Calculated properties

At the DFT (r2SCAN) level, cubic antiperovskite Ba3NAs shows an a-axis length of 5.412 Å.